Task: estimate the DFT (PBEsol) result for Ba1 Hf1 Na2 Se4 in I-42m (remark: without LO-TO splitting).
Answer: top zone-centre optical mode 234 cm⁻¹

Q: What does PET-MAD-S 1.6 (machine-learned potential) give for Hg3 Pb3 S2 Te4 in P3m1 (remark: without LO-TO splitting)?
A: The top zone-centre optical mode is 211 cm⁻¹.

Q: What does PET-OMat-S (machine-learned potential) give for Ag2 Ba2 Pd2 Sb3 in I-4m2 (remark: without LO-TO splitting)?
A: The top zone-centre optical mode is 181 cm⁻¹.

Task: estimate the MACE-MPA-0 (machine-learned potential) result for Ti6IrGa2 in P-62m (remark: without LO-TO splitting).
Answer: top zone-centre optical mode 232 cm⁻¹

Q: What does MACE-MPA-0 (machine-learned potential) give for Pb3 S1 Se3 Zn1 in Cm (remark: without LO-TO splitting)?
A: The top zone-centre optical mode is 205 cm⁻¹.

Q: What does MACE-MPA-0+D3(BJ) (machine-learned potential) give for C7H8O2Te in P-1 (at 4 GPa) (remark: without LO-TO splitting)?
A: The top zone-centre optical mode is 3165 cm⁻¹.

Q: What does rVV10 give for Br22 C10 in P-1 (remark: doubtful: the cells may differ in a second way, such as a distortion that only some of them made, so their differences needn't come from the stated change; without LO-TO splitting)?
A: The top zone-centre optical mode is 1512 cm⁻¹.

Q: What does DFT (PBEsol) give for Al1 Ga1 Pt2 Sr1 in I-4m2 (remark: without LO-TO splitting)?
A: The top zone-centre optical mode is 279 cm⁻¹.

Q: What does DFT-LDA give for Ca1 N2 Zr1 in R-3m (with the lattice vectors of SrZrN2) (remark: without LO-TO splitting)?
A: The top zone-centre optical mode is 558 cm⁻¹.

Q: What does PET-OMat-S (machine-learned potential) give for Cd1 Fe1 Ir2 in Fm-3m (remark: without LO-TO splitting)?
A: The top zone-centre optical mode is 204 cm⁻¹.

Q: What does PET-OMat-S (machine-learned potential) give for Br6 In2 K1 Sc1 in R3 (remark: without LO-TO splitting)?
A: The top zone-centre optical mode is 213 cm⁻¹.

Task: estimate the r2SCAN meta-GGA result for Al1 P1 S2 Se2 in P1 (remark: without LO-TO splitting).
Answer: top zone-centre optical mode 521 cm⁻¹

Q: What does DFT (PBEsol) give for alpha-magnesium pyrovanadate in P21/c (remark: without LO-TO splitting)?
A: The top zone-centre optical mode is 986 cm⁻¹.

Task: estimate the DFT (PBEsol) result for SrPd2CdAl in I-4m2 (remark: without LO-TO splitting).
Answer: top zone-centre optical mode 218 cm⁻¹

Task: estimate the DFT (PBEsol) result for Ag3 Ti5 in P4/mmm (remark: without LO-TO splitting).
Answer: top zone-centre optical mode 296 cm⁻¹

Task: estimate the rVV10 result for C12H4N4S3 in Pna21 (at 1.5 GPa) (remark: without LO-TO splitting).
Answer: top zone-centre optical mode 3154 cm⁻¹

Q: What does rVV10 give for C5H7N3O3 in P21/c (remark: without LO-TO splitting)?
A: The top zone-centre optical mode is 3146 cm⁻¹.

Task: estimate the DFT (PBEsol) result for Hf2ZrMoN2 in Amm2 (remark: without LO-TO splitting).
Answer: top zone-centre optical mode 621 cm⁻¹

Q: What does DFT (PBEsol) give for Cs1 H6 Mn1 Na1 in F-43m (remark: without LO-TO splitting)?
A: The top zone-centre optical mode is 1699 cm⁻¹.

Task: estimate the MACE-MPA-0 (machine-learned potential) result for InBi in P4/nmm (+4.5% biaxial strain in the (100) plane) (remark: without LO-TO splitting).
Answer: top zone-centre optical mode 114 cm⁻¹

Q: What does SevenNet-0 (machine-learned potential) give for O3 S1 Sn1 in P21/m (remark: without LO-TO splitting)?
A: The top zone-centre optical mode is 829 cm⁻¹.

Task: estimate the SevenNet-l3i5 (machine-learned potential) result for Cu2MnSnS4 (copper manganese tin sulfide) in Aem2 (remark: without LO-TO splitting).
Answer: top zone-centre optical mode 340 cm⁻¹

Q: What does r2SCAN meta-GGA give for Cr1 Ir1 Ni1 Ta1 in Pmmm (remark: doubtful; without LO-TO splitting)?
A: The top zone-centre optical mode is 265 cm⁻¹.

Q: What does SevenNet-l3i5+D3(BJ) (machine-learned potential) give for C6H9GaF3NO in P21/c (remark: without LO-TO splitting)?
A: The top zone-centre optical mode is 3573 cm⁻¹.